* WO3 (P212121): DFT-r2SCAN W 5d electron count per atom (filled states) 3.0, occupied W 5d band center relative to the valence band maximum -4.31 eV, O 2p electron count per atom (filled states) 4.8, occupied O 2p band center relative to the valence band maximum -2.66 eV
* SnAs4Se7 (P-3m1): r²SCAN+rVV10 K/G 1.58, v_l 3.65 km s⁻¹, transverse speed of sound 2.14 km s⁻¹, mean acoustic wave velocity 2.37 km s⁻¹, Debye temperature (Θ_D) 246 K, minimum lattice thermal conductivity 0.54 W m⁻¹ K⁻¹